Simulation summary

GaInO4Zn (P2/m), Se_O, cation-ordered model, O sublattice site surrounded by 2 Ga + 2 Zn at 2.03 Å on average, spin moment 1 μB at charge +1 and 0 μB at charge 0, higher-energy local minimum at charge 0 by r2SCAN + one-dimensional multiphonon theory with HSE06 coupling (remark: one charge is never the lowest (negative U); other routes probably dominate; depends on where the coupling is taken; such values missed their lab check badly, and real capture can be far faster) -> electron capture cross section by direct multiphonon emission at 300 K for the defect in charge state +1 8.1e-17 cm²
(101) face of alpha-cristobalite SiO2 carrying 4.9 hydroxyls per square nanometre as single silanols, N atom (in C6H19N3Sb; bonded to 2 C and Sb; accepting an H bond from O) of reacted Sb(NMe2)3 (turned into C6H19N3Sb (with H from the slab, on O)), adsorbate coverage of 0.61 per nm² by r2SCAN ΔSCF on r2SCAN+rVV10 geometries (remark: not checked against measurements; other products may be lower; less sure, as electrons probably drifted into a level that the hole pulls down) -> core-level N 1s binding-energy shift (relative to N bonded to 2 C and Sb in gaseous Sb(NMe2)3) 0.76 eV, final-state (screening) part of the N 1s shift (relative to N bonded to 2 C and Sb in gaseous Sb(NMe2)3) -0.56 eV